Simulation summary

With r2SCAN, we obtain for triclinic FeSi23O47F (space group P1, no. 1) a modulus of elasticity in shear of 39 GPa and a tensile modulus of 86 GPa.
With r2SCAN, we obtain for rhombohedral ZnPdO3 (space group R-3, no. 148) a formation energy from the elements of -0.9 eV per atom.